LAK + Landauer transport run on Ag at the Σ27 (115)[1-10] symmetric tilt grain boundary in fcc Cu, substitutional at Cu site, 3.01 solute atoms/nm² (remark: the same calculation in r2SCAN missed its lab check on pure metals' clean boundaries; may depend on the cell's size; may not be converged) finished: solute contribution to the specific grain boundary resistance = 0.019 fΩ m², RA product = 0.143 fΩ m², mean reflection coefficient for electrons = 13.9 %, Landauer conductance per unit area = 0.9707 ×10¹⁵ S/m²
r2SCAN + Landauer transport run on Ta at the (10-13)[1-210] symmetric tilt grain boundary in hcp Ru, substituting for Ru, 2.25 solute atoms per nm² (remark: this method missed its lab check on pure metals' clean boundaries; may not be converged) finished: solute contribution to the specific grain boundary resistance = 0.105 fΩ m², RA product = 0.424 fΩ m², mean reflection coefficient for electrons = 42.7 %, Landauer conductance per unit area = 1.007 ×10¹⁵ S/m²
PBEsol + Landauer transport run on interstitial O at the Σ9 (221)[1-10] symmetric tilt grain boundary in CsCl-type RuAl, 3.75 solute atoms per nm² (remark: the same calculation in r2SCAN missed its lab check on pure metals' clean boundaries; may not be converged) finished: solute contribution to the specific grain boundary resistance = 0.308 fΩ m², RA product = 1.13 fΩ m², mean reflection coefficient for electrons = 60.9 %, Landauer conductance per unit area = 0.5401 ×10¹⁵ S/m²
r2SCAN + Landauer transport run on interstitial H at the Σ9 (221)[1-10] symmetric tilt grain boundary in fluorite CoSi2, 0.79 solute atoms per nm² (remark: this method missed its lab check on pure metals' clean boundaries; may not be converged) finished: solute contribution to the specific grain boundary resistance = 0.020 fΩ m², RA product = 2.00 fΩ m², mean reflection coefficient for electrons = 61.9 %, Landauer conductance per unit area = 0.3094 ×10¹⁵ S/m²
r2SCAN + Landauer transport run on Ti-doped Σ9 (114)[1-10] symmetric tilt grain boundary in bcc Mo, substitutional at Mo site, 1.19 solute atoms/nm² (remark: this method missed its lab check on pure metals' clean boundaries; may not be converged) finished: solute contribution to the specific grain boundary resistance = -0.015 fΩ m², RA product = 0.876 fΩ m², mean reflection coefficient for electrons = 51.8 %, Landauer conductance per unit area = 0.5918 ×10¹⁵ S/m²
LAK + Landauer transport run on Σ3 (112)[1-10] symmetric tilt grain boundary of CsCl-structured NiAl with substitutional Ag on Al sites, GB solute coverage = 2.49 atoms nm⁻² (remark: the same calculation in r2SCAN missed its lab check on pure metals' clean boundaries; may not be converged) finished: solute contribution to the specific grain boundary resistance = 0.045 fΩ m², RA product = 0.351 fΩ m², mean reflection coefficient for electrons = 26.8 %, Landauer conductance per unit area = 0.7649 ×10¹⁵ S/m²
PBEsol + Landauer transport run on B at the Σ11 [1-10] symmetric tilt grain boundary with (113) boundary plane in fcc Rh, interstitial impurity, 1.19 impurity atoms per nm² (remark: the same calculation in r2SCAN missed its lab check on pure metals' clean boundaries; may not be converged) finished: solute contribution to the specific grain boundary resistance = 0.010 fΩ m², RA product = 0.211 fΩ m², mean reflection coefficient for electrons = 33.2 %, Landauer conductance per unit area = 1.570 ×10¹⁵ S/m²
PBEsol + Landauer transport run on interstitial hydrogen impurity at the (011) twin interface in C54 TiSi2, 3.53 solute atoms per square nanometre, a-axis shortest, c-axis longest (remark: the same calculation in r2SCAN missed its lab check on pure metals' clean boundaries) finished: solute contribution to the specific grain boundary resistance = -0.055 fΩ m², RA product = 0.723 fΩ m², mean reflection coefficient for electrons = 30.7 %, Landauer conductance per unit area = 0.4242 ×10¹⁵ S/m²